Calculated properties

## La0.5Y0.5PtAl (#62), disordered solid solution
DFT (r2SCAN) results
volume per atom: 20.7 Å3/atom

## Co3Al2B2 (#65), (110) surface plane, top layer Al, then B
DFT (r2SCAN) results
γ_surf: 2.73 J/m^2

## HfTi2Pt4Sb4 (#121), (101) surface plane, top layer half a plane of Sb, then Pt, from the bulk band edges
DFT (r2SCAN) results
IP: 4.86 eV

## rutile SnO2 (P42/mnm), interstitial Co
hybrid DFT (HSE06) results
transition level ε(+3/+2) measured from the VBM: 0.97 eV
transition level ε(+3/+2) measured down from the CBM: 1.87 eV

## Sc2SbTe (#194), (0001) surface plane, top layer half a plane of Te, then Sc
r2SCAN+rVV10 results
work function φ: 4.38 eV

## cubic barium difluoride (#225), Nd-on-Ba substitution (Nd_Ba), in the growth environment that most promotes this defect
r2SCAN with HSE06 band edges results
remark: further charges may be stable
formation energy ΔEf with the Fermi level at the center of the bandgap: -2.85 eV

## β-TiFeH (#51), (100) surface plane, top layer H, then TiFe
DFT (r2SCAN) results
work function φ: 4.56 eV

## B3 magnesium telluride, Sc-on-Mg substitution (Sc_Mg), in the growth environment that most promotes this defect
r2SCAN+rVV10 with HSE06 band edges results
formation energy ΔEf with the Fermi level at the center of the bandgap: 0.59 eV

## GeAsSe (#52), N-on-Se substitution (N_Se)
r2SCAN+rVV10 with HSE06 band edges results
transition level ε(+1/0) measured from the VBM: 0.37 eV
transition level ε(+1/0) measured down from the CBM: 1.89 eV
transition level ε(0/-1) measured from the VBM: 0.76 eV
transition level ε(0/-1) measured down from the CBM: 1.50 eV

## InSbS3 (#62), F-on-S substitution (F_S), 4c site (0.31, 0.25, 0.21)
hybrid DFT (HSE06) results
remark: further charges may be stable
transition level ε(+1/-1) measured from the VBM: 1.71 eV
transition level ε(+1/-1) measured down from the CBM: 0.43 eV

## ZnV2O6 (zinc metavanadate) (#60), vanadium antisite on the Zn site, in the growth environment that most promotes this defect
r2SCAN with HSE06 band edges results
remark: further charges may be stable
E_f(q = +3, EF = E_VBM): -6.26 eV
E_f(q = +2, EF = E_VBM): -4.30 eV
E_f(q = +1, EF = E_VBM): -2.07 eV
E_f(q = 0, EF = E_VBM): 0.52 eV
E_f(q = -1, EF = E_VBM): 3.47 eV
E_f(q = -3, EF = E_VBM): 9.79 eV

## ferroelectric LiNbO3 (R3c), Fe on Nb's site
r2SCAN with HSE06 band edges results
remark: further charges may be stable
transition level ε(+3/0) measured from the VBM: 1.22 eV
transition level ε(+3/0) measured down from the CBM: 3.81 eV
transition level ε(0/-2) measured from the VBM: 2.23 eV
transition level ε(0/-2) measured down from the CBM: 2.80 eV
transition level ε(-2/-3) measured from the VBM: 4.20 eV
transition level ε(-2/-3) measured down from the CBM: 0.83 eV